{"formula": "amorphous mixed oxide of indium, gallium and zinc in the atomic proportions 5:1:6", "case": "O atom (bonded to 1 Ga and 3 Zn; 2.48 Å from the defect) at interstitial H (charge -1; as H on metal; nearest metals Zn at 1.6 Å, Zn at 1.9 Å, In at 2.0 Å, Zn at 2.2 Å and In at 3.4 Å)", "xc": "r2SCAN meta-GGA", "remark": "such values missed their lab check; a learned potential made the glass; usually not the lowest form at this charge; the sign means little, as η is near 1", "nuclear quadrupole coupling constant C_Q of ¹⁷O [MHz]": 2.51, "quadrupolar asymmetry": 0.94}
{"formula": "amorphous indium-gallium oxide (3:1 In:Ga)", "case": "O atom (bonded to 2 In and 1 Ga at 1.82 to 2.25 Å), defect-free quenched configuration #7", "xc": "HSE06 on r2SCAN geometries", "remark": "such values missed their lab check; a learned potential made the glass", "nuclear quadrupole coupling constant C_Q of ¹⁷O [MHz]": 5.27}
{"formula": "amorphous indium-gallium oxide (1:2 In:Ga)", "case": "O atom (bonded to 1 In and 2 Ga; 2.57 Å from the defect) at interstitial H (charge -1; as a hydroxyl; nearest metals Ga at 2.5 Å, In at 2.7 Å, Ga at 3.1 Å, In at 3.2 Å and Ga at 3.2 Å)", "xc": "r2SCAN meta-GGA", "remark": "such values missed their lab check; a learned potential made the glass; the structure isn't a minimum in HSE06; metals trap two of the electrons, and in HSE06 such forms are almost never as stable as charge +1; includes a lasting rearrangement of the glass", "nuclear quadrupole coupling constant C_Q of ¹⁷O [MHz]": 5.14, "quadrupolar asymmetry": 0.28}
{"formula": "amorphous mixed oxide of indium, gallium and zinc in the atomic proportions 3:2:1", "case": "O atom (bonded to 1 In and 2 Ga; 3.09 Å from the defect) at an O vacancy holding one H (charge +1; as H on metal; the missing O was bonded to 2 In, 1 Ga and 1 Zn; nearest metals Ga at 1.9 Å, Zn at 2.1 Å, In at 2.3 Å, In at 2.7 Å and In at 3.2 Å)", "xc": "r2SCAN meta-GGA", "remark": "such values missed their lab check; a learned potential made the glass", "nuclear quadrupole coupling constant C_Q of ¹⁷O [MHz]": 5.94, "quadrupolar asymmetry": 0.57}
{"formula": "amorphous indium-zinc oxide (5:1 In:Zn)", "case": "O atom (bonded to 3 In and 1 Zn; 3.36 Å from the defect) at an O vacancy (charge +2; the missing O was bonded to 3 In; nearest metals In at 1.9 Å, In at 2.0 Å, In at 2.2 Å, In at 3.7 Å and In at 3.9 Å)", "xc": "r2SCAN meta-GGA", "remark": "such values missed their lab check; a learned potential made the glass", "nuclear quadrupole coupling constant C_Q of ¹⁷O [MHz]": -2.51, "quadrupolar asymmetry": 0.78}
{"formula": "amorphous In-Ga-Zn oxide (In:Ga:Zn = 4:1:1)", "case": "O atom (bonded to 1 In and 2 Ga; to 2 In and 2 Ga without the defect; 3.87 Å from the defect) at an O vacancy (charge +2; the missing O was bonded to 2 In and 1 Ga; nearest metals Ga at 2.2 Å, In at 2.3 Å, In at 2.4 Å, Zn at 3.0 Å and In at 3.0 Å)", "xc": "HSE06 on r2SCAN geometries", "remark": "such values missed their lab check; a learned potential made the glass; includes a lasting rearrangement of the glass", "nuclear quadrupole coupling constant C_Q of ¹⁷O [MHz]": 6.26}
{"formula": "amorphous mixed oxide of indium, gallium and zinc in the atomic proportions 1:1:4", "case": "O atom (bonded to 1 In, 1 Ga and 1 Zn; 3.87 Å from the defect) at interstitial H (charge -1; as H on metal; nearest metals Zn at 1.6 Å, Ga at 2.2 Å, Ga at 2.6 Å, Ga at 3.0 Å and Zn at 3.1 Å)", "xc": "r2SCAN meta-GGA", "remark": "such values missed their lab check; a learned potential made the glass; usually not the lowest form at this charge; includes a lasting rearrangement of the glass", "nuclear quadrupole coupling constant C_Q of ¹⁷O [MHz]": 4.46, "quadrupolar asymmetry": 0.14}
{"formula": "a-InGaZnO4 (cooling rate 270 K/ps)", "case": "O atom (neighbours Ga at 1.91 Å (which has 5 O), Ga at 1.91 Å (5 O), In at 2.20 Å (5 O); 3.59 Å from the defect) at an O vacancy with one H 3.6 Å away (charge -1; as H on metal; the missing O was bonded to 2 In and 1 Ga; the metals nearest to the vacant site are Zn at 1.5 Å, In at 1.9 Å, Zn at 2.1 Å, Zn at 2.6 Å and Ga at 3.0 Å)", "xc": "LAK on r2SCAN geometries", "remark": "such values missed their lab check; a learned potential made the glass; metals trap two of the electrons, and in HSE06 such forms are almost never as stable as charge +1; includes a lasting rearrangement of the glass", "nuclear quadrupole coupling constant C_Q of ¹⁷O [MHz]": 3.06, "quadrupolar asymmetry": 0.78}
{"formula": "amorphous mixed oxide of indium, gallium and zinc in the atomic proportions 2:3:1", "case": "O atom (bonded to 2 In and 1 Ga; 3.81 Å from the defect) at an O vacancy holding two H (charge +2; as one H on metal and a hydroxyl; the missing O was bonded to 1 In and 2 Ga; nearest metals Ga at 1.8 Å, In at 2.2 Å, Ga at 2.5 Å, Ga at 3.4 Å and Ga at 3.8 Å)", "xc": "r2SCAN meta-GGA", "remark": "such values missed their lab check; a learned potential made the glass", "nuclear quadrupole coupling constant C_Q of ¹⁷O [MHz]": 3.16, "quadrupolar asymmetry": 0.48}
{"formula": "amorphous In-Ga-Zn oxide (In:Ga:Zn = 2:1:3)", "case": "O atom (bonded to 2 In and 2 Zn; to 1 In and 3 Zn without the defect; 2.80 Å from the defect) at interstitial H (charge -1; as H on metal; nearest metals Zn at 1.7 Å, Zn at 1.7 Å, Zn at 2.6 Å, Zn at 2.7 Å and Zn at 3.0 Å)", "xc": "HSE06 on r2SCAN geometries", "remark": "such values missed their lab check; a learned potential made the glass; usually not the lowest form at this charge; includes a lasting rearrangement of the glass", "nuclear quadrupole coupling constant C_Q of ¹⁷O [MHz]": 1.54}
{"formula": "In2O3 in the amorphous phase", "case": "O atom (bonded to 3 In; 3.31 Å from the defect) at an O vacancy (charge +2; the missing O was bonded to 3 In; nearest metals In at 2.3 Å, In at 2.4 Å, In at 3.3 Å, In at 3.4 Å and In at 4.0 Å)", "xc": "LAK on r2SCAN geometries", "remark": "such values missed their lab check; a learned potential made the glass; includes a lasting rearrangement of the glass", "nuclear quadrupole coupling constant C_Q of ¹⁷O [MHz]": 3.56}
{"formula": "amorphous mixed oxide of indium, gallium and zinc in the atomic proportions 1:3:2", "case": "O atom (bonded to 3 Ga; 3.04 Å from the defect) at an O vacancy (charge 0; the missing O was bonded to 2 Ga and 1 Zn; nearest metals Ga at 1.5 Å, Ga at 1.5 Å, Zn at 2.0 Å, Ga at 2.9 Å and Zn at 3.5 Å)", "xc": "HSE06 on r2SCAN geometries", "remark": "such values missed their lab check; a learned potential made the glass", "nuclear quadrupole coupling constant C_Q of ¹⁷O [MHz]": 6.13}
{"formula": "amorphous indium-gallium oxide (2:1 In:Ga)", "case": "O atom (bonded to 1 In and 2 Ga; 2.32 Å from the defect) at interstitial H (charge -1; as a hydroxyl; nearest metals In at 2.4 Å, Ga at 2.4 Å, In at 2.6 Å, In at 2.6 Å and In at 3.1 Å)", "xc": "LAK on r2SCAN geometries", "remark": "such values missed their lab check; a learned potential made the glass; metals trap two of the electrons, and in HSE06 such forms are almost never as stable as charge +1; includes a lasting rearrangement of the glass", "nuclear quadrupole coupling constant C_Q of ¹⁷O [MHz]": 5.65}
{"formula": "amorphous In-Ga-Zn oxide (In:Ga:Zn = 1:2:1)", "case": "O atom (bonded to 3 In and 1 Ga; to 2 In and 1 Ga without the defect; 2.92 Å from the defect) at an O vacancy holding two H (charge 0; as two H on metals; the missing O was bonded to 2 In, 1 Ga and 1 Zn; nearest metals Zn at 2.1 Å, In at 2.2 Å, Ga at 2.3 Å, In at 2.4 Å and In at 3.3 Å)", "xc": "r2SCAN meta-GGA", "remark": "such values missed their lab check; a learned potential made the glass", "nuclear quadrupole coupling constant C_Q of ¹⁷O [MHz]": -2.63, "quadrupolar asymmetry": 0.26}
{"formula": "amorphous gallium-zinc oxide (1:1 Ga:Zn)", "case": "O atom (bonded to 1 Ga and 3 Zn; 3.00 Å from the defect) at an O vacancy with one H 4.0 Å away (charge -1; as H on metal; the missing O was bonded to 2 Ga and 2 Zn; the metals nearest to the vacant site are Ga at 1.3 Å, Zn at 1.8 Å, Zn at 2.1 Å, Zn at 3.2 Å and Zn at 3.4 Å)", "xc": "HSE06 on r2SCAN geometries", "remark": "such values missed their lab check; a learned potential made the glass; metals trap two of the electrons", "nuclear quadrupole coupling constant C_Q of ¹⁷O [MHz]": 3.83}
{"formula": "amorphous indium-gallium oxide (1:1 In:Ga)", "case": "O atom (bonded to 2 In and 1 Ga at 1.83 to 2.24 Å), defect-free quenched configuration #5", "xc": "HSE06 on r2SCAN geometries", "remark": "such values missed their lab check; a learned potential made the glass", "nuclear quadrupole coupling constant C_Q of ¹⁷O [MHz]": 5.73}
{"formula": "amorphous gallium-zinc oxide (5:1 Ga:Zn)", "case": "O atom (bonded to 3 Ga; 2.55 Å from the defect) at an O vacancy holding two H (charge 0; as two H on metals; the missing O was bonded to 3 Ga; nearest metals Ga at 1.7 Å, Ga at 1.9 Å, Ga at 2.3 Å, Ga at 3.3 Å and Ga at 3.4 Å)", "xc": "HSE06 on r2SCAN geometries", "remark": "such values missed their lab check; a learned potential made the glass", "nuclear quadrupole coupling constant C_Q of ¹⁷O [MHz]": 4.67}
{"formula": "Ga2O3 in the amorphous phase", "case": "O atom (bonded to 3 Ga; 3.12 Å from the defect) at interstitial H (charge +1; as a hydroxyl; nearest metals Ga at 2.5 Å, Ga at 2.5 Å, Ga at 2.7 Å, Ga at 2.9 Å and Ga at 3.1 Å)", "xc": "r2SCAN meta-GGA", "remark": "such values missed their lab check; a learned potential made the glass", "nuclear quadrupole coupling constant C_Q of ¹⁷O [MHz]": 5.87, "quadrupolar asymmetry": 0.14}
{"formula": "amorphous In-Zn oxide (In:Zn = 1:2)", "case": "O atom (bonded to 1 In and 3 Zn; 2.90 Å from the defect) at interstitial H (charge -1; as H on metal; nearest metals Zn at 1.8 Å, In at 2.0 Å, In at 2.1 Å, Zn at 2.9 Å and Zn at 2.9 Å)", "xc": "r2SCAN meta-GGA", "remark": "such values missed their lab check; a learned potential made the glass; usually not the lowest form at this charge; includes a lasting rearrangement of the glass; the sign means little, as η is near 1", "nuclear quadrupole coupling constant C_Q of ¹⁷O [MHz]": 1.99, "quadrupolar asymmetry": 0.94}
{"formula": "amorphous In-Ga-Zn oxide (In:Ga:Zn = 10:1:1)", "case": "O atom (bonded to 4 In; 3.15 Å from the defect) at an O vacancy (charge 0; the missing O was bonded to 2 In and 1 Ga; nearest metals In at 1.7 Å, Ga at 1.8 Å, In at 2.6 Å, Zn at 3.7 Å and Ga at 3.8 Å)", "xc": "HSE06 on r2SCAN geometries", "remark": "such values missed their lab check; a learned potential made the glass", "nuclear quadrupole coupling constant C_Q of ¹⁷O [MHz]": -3.51}
{"formula": "amorphous In-Zn oxide (In:Zn = 2:1)", "case": "O atom (bonded to 3 In and 1 Zn at 1.97 to 2.25 Å), defect-free, quenched sample 6", "xc": "HSE06 on r2SCAN geometries", "remark": "such values missed their lab check; a learned potential made the glass", "nuclear quadrupole coupling constant C_Q of ¹⁷O [MHz]": 2.17}
{"formula": "amorphous Ga-Zn oxide (Ga:Zn = 2:1)", "case": "O atom (bonded to 2 Ga and 1 Zn; 2.75 Å from the defect) at interstitial H (charge -1; as H on metal; nearest metals Ga at 1.7 Å, Zn at 1.8 Å, Ga at 2.2 Å, Zn at 3.0 Å and Ga at 3.1 Å)", "xc": "r2SCAN meta-GGA", "remark": "such values missed their lab check; a learned potential made the glass; usually not the lowest form at this charge", "nuclear quadrupole coupling constant C_Q of ¹⁷O [MHz]": 3.57, "quadrupolar asymmetry": 0.35}
{"formula": "amorphous indium-gallium oxide (1:5 In:Ga)", "case": "O atom (bonded to 3 Ga at 1.82 to 1.96 Å), defect-free quenched configuration #3", "xc": "HSE06 on r2SCAN geometries", "remark": "such values missed their lab check; a learned potential made the glass", "nuclear quadrupole coupling constant C_Q of ¹⁷O [MHz]": 5.20}
{"formula": "amorphous gallium-zinc oxide (1:2 Ga:Zn)", "case": "O atom (bonded to 1 Ga and 3 Zn; to 2 Ga and 2 Zn without the defect; 1.87 Å from the defect) at an O vacancy (charge +2; the missing O was bonded to 4 Zn; nearest metals Zn at 1.9 Å, Zn at 2.1 Å, Zn at 2.4 Å, Zn at 3.0 Å and Zn at 3.3 Å)", "xc": "HSE06 on r2SCAN geometries", "remark": "such values missed their lab check; a learned potential made the glass; the sign means little, as η is near 1", "nuclear quadrupole coupling constant C_Q of ¹⁷O [MHz]": -2.82}
{"formula": "amorphous In-Ga-Zn oxide (In:Ga:Zn = 2:1:1)", "case": "O atom (bonded to 3 In; 3.36 Å from the defect) at an O vacancy holding one H (charge +1; as H on metal; the missing O was bonded to 3 In; nearest metals In at 1.9 Å, In at 2.1 Å, In at 2.3 Å, In at 3.1 Å and Ga at 3.3 Å)", "xc": "HSE06 on r2SCAN geometries", "remark": "such values missed their lab check; a learned potential made the glass", "nuclear quadrupole coupling constant C_Q of ¹⁷O [MHz]": 3.86}
{"formula": "amorphous indium-zinc oxide (1:1 In:Zn)", "case": "O atom (bonded to 1 In and 3 Zn at 2.02 to 2.23 Å), defect-free quenched configuration #6", "xc": "HSE06 on r2SCAN geometries", "remark": "such values missed their lab check; a learned potential made the glass", "nuclear quadrupole coupling constant C_Q of ¹⁷O [MHz]": 3.29}
{"formula": "amorphous mixed oxide of indium, gallium and zinc in the atomic proportions 2:1:2", "case": "O atom (bonded to 2 In and 1 Zn; to 3 In and 1 Zn without the defect; 3.35 Å from the defect) at an O vacancy (charge 0; the missing O was bonded to 2 In, 1 Ga and 1 Zn; nearest metals Zn at 1.5 Å, Ga at 1.6 Å, In at 2.7 Å, In at 2.7 Å and Zn at 3.2 Å)", "xc": "r2SCAN meta-GGA", "remark": "such values missed their lab check; a learned potential made the glass", "nuclear quadrupole coupling constant C_Q of ¹⁷O [MHz]": 5.07, "quadrupolar asymmetry": 0.37}
{"formula": "amorphous mixed oxide of indium, gallium and zinc in the atomic proportions 1:1:2", "case": "O atom (bonded to 4 Zn; 3.94 Å from the defect) at an O vacancy holding two H (charge +2; as one H on metal and a hydroxyl; the missing O was bonded to 2 In and 2 Zn; nearest metals Zn at 1.9 Å, In at 2.2 Å, In at 2.5 Å, Zn at 2.6 Å and Ga at 3.3 Å)", "xc": "LAK on r2SCAN geometries", "remark": "such values missed their lab check; a learned potential made the glass; the sign means little, as η is near 1", "nuclear quadrupole coupling constant C_Q of ¹⁷O [MHz]": -2.04}
{"formula": "amorphous mixed oxide of indium, gallium and zinc in the atomic proportions 1:4:1", "case": "O atom (bonded to 1 In and 3 Ga at 1.84 to 2.61 Å), defect-free quenched configuration #6", "xc": "r2SCAN meta-GGA", "remark": "such values missed their lab check; a learned potential made the glass", "nuclear quadrupole coupling constant C_Q of ¹⁷O [MHz]": 3.20, "quadrupolar asymmetry": 0.30}
{"formula": "amorphous indium-zinc oxide (1:3 In:Zn)", "case": "O atom (bonded to 3 In and 1 Zn at 2.05 to 2.23 Å), defect-free quenched configuration #6", "xc": "HSE06 on r2SCAN geometries", "remark": "such values missed their lab check; a learned potential made the glass", "nuclear quadrupole coupling constant C_Q of ¹⁷O [MHz]": 3.77}
{"formula": "amorphous indium-zinc oxide (1:5 In:Zn)", "case": "O atom (bonded to 4 Zn at 1.98 to 2.15 Å), defect-free quenched configuration #3", "xc": "r2SCAN meta-GGA", "remark": "such values missed their lab check; a learned potential made the glass", "nuclear quadrupole coupling constant C_Q of ¹⁷O [MHz]": -2.28, "quadrupolar asymmetry": 0.07}
{"formula": "amorphous mixed oxide of indium, gallium and zinc in the atomic proportions 5:1:3", "case": "O atom (bonded to 3 In and 1 Zn; 3.87 Å from the defect) at an O vacancy (charge +2; the missing O was bonded to 3 In and 1 Zn; nearest metals Zn at 2.1 Å, In at 2.5 Å, In at 2.6 Å, In at 2.8 Å and Zn at 3.1 Å)", "xc": "LAK on r2SCAN geometries", "remark": "such values missed their lab check; a learned potential made the glass; includes a lasting rearrangement of the glass", "nuclear quadrupole coupling constant C_Q of ¹⁷O [MHz]": 0.98}